DFT results

amorphous InGaZnO4 with a low mass density of 5.24 g cm⁻³, O atom (bonded to 2 In and 2 Zn; 3.00 Å from the defect) at interstitial H (charge -1; as H on metal; nearest metals Zn at 1.6 Å, Zn at 2.6 Å, Ga at 2.7 Å, Zn at 3.1 Å and In at 3.1 Å) / r2SCAN (remark: such values missed their lab check; a learned potential made the glass; usually not the lowest form at this charge) / quadrupole coupling C_Q of ¹⁷O: -2.34 MHz / field-gradient asymmetry η: 0.43